Computed values

Ge2SbScO5 (P3m1, #156) by DFT-LDA => average DOS within approximately ±0.2 eV of the Fermi level 0.239 states/eV per atom
Ni6GeSi (P4/mmm, #123), (001)-plane biaxial strain: -1% by GGA-PBEsol (remark: doubtful: the average over energy may be far from the value at the Fermi level itself, and can even change the other way) => average DOS within approximately ±0.2 eV of the Fermi level 0.454 states/eV per atom
Mn2Co3Ni3 (Pmm2, #25), applied [100]–[001] shear of +6.75% by r²SCAN => average DOS within approximately ±0.2 eV of the Fermi level 0.729 states/eV per atom, DOS spin polarization near E_F -33.65 %, highest spin magnetic moment among all atomic sites 3.347 Bohr magnetons
Ba2TiRuO6 (P4/mmm, #123), -1.5% biaxial strain parallel to (001), zero out-of-plane strain by WC => average DOS within approximately ±0.2 eV of the Fermi level 0.367 states/eV per atom